DFT results

Co2Pd5Pt (No. 6) / DFT-PBEsol / net magnetic moment μ 0.72 μB per atom
ClCuPZn, 2D form, constrained to the MnZnPCl lattice / DFT-PBEsol / net magnetic moment μ 0.16 μB per atom
NiO, 2D form / HSE03 (remark: doubtful: the cells may be in different spin or electronic states, so their differences needn't come from the stated change) / net magnetic moment μ 0.53 μB per atom
Fe5La3O14Zr (No. 150) / PBE+U / net magnetic moment μ 0.22 μB per atom
CdMn5S (No. 123) / DFT (LDA) / net magnetic moment μ 0.00 μB per atom
Fe2Ni3Pt3 (No. 99), under uniaxial strain of -1% in the [001] direction / revTPSS / net magnetic moment μ 1.17 μB per atom
FeTe (No. 67), ε_biax = +2.4% in the (001) plane / r2SCAN+rVV10 / net magnetic moment μ 0.00 μB per atom
Co2CuHf (No. 156) / DFT-PBE / net magnetic moment μ 0.82 μB per atom